Si2 Sr1 (#213), +1.5% biaxial strain in the (001) plane by PBEsol → lowest ω_opt(Γ) (< 0 if imaginary) 61.32 1/cm
Cd3ZnTe2Se2 (Pm), -2.25% biaxial strain in the (001) plane, other dimensions held by PET-OMat-S (machine-learned potential) → total energy per atom referenced to zero strain 9.727 meV atom⁻¹, avg. in-plane stress (+ = tension) -2.328 GPa
K1 O6 Sc1 Sn2 (#123) by PBE → E_form -1.79 eV/atom
Mn1 Pd1 (#123) by PBE (remark: doubtful: it includes the strain energy of another functional's geometry) → E_form -0.35 eV/atom
C2 Ca3 Cd2 Hf3 (#115) by LDA → density of electronic states g(E) within roughly 0.2 eV on either side of the Fermi level 0.876 states/eV per atom
ordered Ba0.5Ca0.5ZrO3 (#6) by revTPSS (remark: doubtful: it includes the strain energy of another functional's geometry) → E_form -3.25 eV/atom
Br6 K5 Rb1 (#12) by PBEsol → me* 0.37 m_0
ordered WGe0.5Si0.5O4 (#156) by PBEsol → E_form -1.73 eV/atom
K5 Rb1 S6 (#38), -3% biaxial strain in the (100) plane by PBE+D3 → atomic volume 30.2 Å³/atom
Ir4 Sc1 Ti1 (#216) by PET-MAD-S 1.6 (machine-learned potential) → lowest ω_opt(Γ) (< 0 if imaginary) -83.34 1/cm
As1 Lu1 Pb2 S6 (#123) by r2SCAN → E_form -0.46 eV/atom
Co3 Fe2 Ni3 (#115), -1% biaxial strain in the (001) plane by PBE → atomic volume 11.0 Å³/atom